Within r2SCAN+U, MnZr(BO₃)₂ (R-3, rhombohedral) is found to have a net moment of 0.0 μB per atom. Y₃Pt₂Ga₉ (Immm, orthorhombic) was studied in DFT (r2SCAN), where its net moment equals 0.0 μB per atom. MnFe₃Co₄ (Im-3m, cubic) was studied in DFT (r2SCAN), where its net moment equals 2.4 μB per atom. Within DFT (r2SCAN), V3Zn3N (Fd-3m) is found to have a net moment of 0.0 μB per atom. Within r2SCANh, Mg15CdSe8S8 (Fmm2) is found to have a net moment of 0.0 μB per atom. Within DFT (r2SCAN), Pb₂SnO₄ (Pbam, orthorhombic) is found to have a net moment of 0.0 μB per atom. Within r2SCAN+rVV10, HoTeI (Pmmn, orthorhombic) (remark: 4f moments left out) is found to have a net moment of 0.0 μB per atom. Within HSE06+D3, BaCdOTe (P6₃mc, hexagonal) is found to have a net moment of 0.0 μB per atom. Within r2SCANh, Sn3Te4 (R-3m) is found to have a net moment of 0.0 μB per atom. Within DFT (r2SCAN), L10 PtCd is found to have a net moment of 0.0 μB per atom. LiInTeSe (I2₁2₁2₁, orthorhombic) was studied in r2SCAN+rVV10, where its net moment equals 0.0 μB per atom. Within DFT (r2SCAN), TiFeCoAl (F-43m, cubic) is found to have a net moment of 0.0 μB per atom. Hf₅Al₃N (P6₃/mcm, hexagonal) was studied in DFT (PBEsol), where its net moment equals 0.0 μB per atom. Within DFT (r2SCAN), aluminate sodalite Sr₄Al₆O₁₂Se is found to have a net moment of 0.0 μB per atom. Within DFT (r2SCAN), kesterite-type Li₂CuPS₄ is found to have a net moment of 0.0 μB per atom. ZnNi₈Co₃(PO₄)₈ (P1, triclinic) was studied in r2SCAN+U (remark: the magnetic order is undecided), where its net moment equals 0.1 μB per atom.